Computed values

At the PBE0-D3(BJ) level, the gas-phase reaction Y(NEtMe)3 → YH(NEtMe)2 + MeN=CHMe (remark: not checked against measurements) shows a reaction enthalpy change, ΔH$_{rxn}$ (298 K) of 180.5 kJ/mol and a reaction entropy at 298 K and 1 bar of 195 J/(mol K).
According to ωB97M(2)//PBE0-D3(BJ), the gas-phase reaction CH2C(NH2)NH2 → CHCNH2 + NH3 (remark: not checked against measurements) has a molar enthalpy of reaction at 298 K of 160.7 kJ/mol.
According to ωB97M-V//PBE0-D3(BJ), the gas-phase reaction CHCCHCHCCH → CHCCHCCCH + H has a molar enthalpy of reaction at 298 K of 429.1 kJ/mol.
According to r²SCAN-D4//PBE0-D3(BJ), the gas-phase reaction SiI(CH3)3 → Si(CH3)3 + I (remark: not checked against measurements) has a molar enthalpy of reaction at 298 K of 326.7 kJ/mol.
At the ωB97M-V//PBE0-D3(BJ) level, the gas-phase reaction Ru(hfac)2 + H2O → Ru(OH)(hfac) + Hhfac (hfac: hexafluoroacetylacetonato) (remark: not checked against measurements; a ground state's spin is unsure) shows a reaction enthalpy change, ΔH$_{rxn}$ (298 K) of 163.3 kJ/mol, a G(products) − G(reactants) at 298 K and 1 bar of 141 kJ/mol, a G(products) − G(reactants) at 500 K and 1 bar of 124 kJ/mol and a G(products) − G(reactants) at 700 K and 1 bar of 107 kJ/mol.
According to ωB97M(2)//PBE0-D3(BJ), the gas-phase reaction Hf(MeCp)2Me(OMe) + HF → Hf(MeCp)2MeF + MeOH (remark: not checked against measurements) has a reaction enthalpy change, ΔH$_{rxn}$ (298 K) of -46.8 kJ/mol.
According to CCSD(T)//ωB97X-D3(BJ), the gas-phase protolysis CoCp(CO)2 + CH3OH → Co(CH3O)(CO)2 + CpH (remark: the same calculation in ωB97M-V missed its lab check on transition metals' reaction enthalpies) has an enthalpy change from reactants to products at 298 K of 211.8 kJ/mol.
According to CCSD(T)//PBE0-D3(BJ), the gas-phase reaction SiH3(NiPr2) → SiH(NiPr2) + H2 has a reaction enthalpy change, ΔH$_{rxn}$ (298 K) of 143.2 kJ/mol.
According to ωB97M-V//ωB97X-D3(BJ), the gas-phase reaction WCl5 + B(OH)(OSiH3)2 → W(OB(OSiH3)2)Cl4 + HCl (second reactant: a molecular model of boron's hydroxyl; surface modeled: silica) (remark: not checked against measurements; strong spin-orbit coupling is left out) has an enthalpy change from reactants to products at 298 K of -25.3 kJ/mol, a Gibbs free energy change for the reaction at 100 °C and 1 bar of -15.2 kJ/mol, a Gibbs free energy change for the reaction at 200 °C and 1 bar of -11.9 kJ/mol, a Gibbs free energy change for the reaction at 300 °C and 1 bar of -8.5 kJ/mol and a Gibbs free energy change for the reaction at 400 °C and 1 bar of -5.1 kJ/mol.
According to ωB97M-V//PBE0-D3(BJ), the gas-phase reaction TeH(NCO) → Te + HNCO (remark: not checked against measurements; spin-orbit coupling is treated only roughly) has a reaction enthalpy change, ΔH$_{rxn}$ (298 K) of 43.9 kJ/mol, a G(products) − G(reactants) at 298 K and 1 bar of 12 kJ/mol, a G(products) − G(reactants) at 500 K and 1 bar of -11 kJ/mol and a G(products) − G(reactants) at 700 K and 1 bar of -34 kJ/mol.
According to PW6B95-D3(BJ)//ωB97X-D3(BJ), the gas-phase reaction HfCp2Cl2 + SiH(NH2)3 → HfHCpCl2 + Si(NH2)3(cyclo[CHCHCHCHCH]) (second reactant: a molecular model of a hydride on nitride; surface modeled: silicon nitride) (remark: not checked against measurements) has an enthalpy change from reactants to products at 298 K of 163.1 kJ/mol.
At the r²SCAN-D4//PBE0-D3(BJ) level, the gas-phase reaction Ni(EtCp)2 → Ni(EtCp) + EtCp (remark: not checked against measurements) shows a molar enthalpy of reaction at 298 K of 370.1 kJ/mol.
According to rev-vdW-DF2//PBE0-D3(BJ), the gas-phase reaction CH3C(CH3)NC(CH3)O → CH3C(CH3)N + CH3CO (remark: not checked against measurements) has a molar enthalpy of reaction at 298 K of 318.3 kJ/mol.
According to RPBE//PBE0-D3(BJ), the gas-phase reaction Al(CH3O)(CH3)2 → Al(CH3O) + C2H6 (remark: not checked against measurements) has a molar enthalpy of reaction at 298 K of 84.7 kJ/mol.
According to optB88-vdW//PBE0-D3(BJ), the gas-phase reaction Al(C2H5)2Cl → Al(C2H5)Cl + C2H5 (remark: not checked against measurements) has a molar enthalpy of reaction at 298 K of 295.9 kJ/mol.
According to r²SCAN-D4//PBE0-D3(BJ), the gas-phase reaction Fe(iPr-amd)2 + NH3 → Fe(NH2)(iPr-amd) + HiPr-amd (iPr-amd: N,N'-diisopropylacetamidinato) (remark: not checked against measurements) has a reaction enthalpy change, ΔH$_{rxn}$ (298 K) of 84.1 kJ/mol.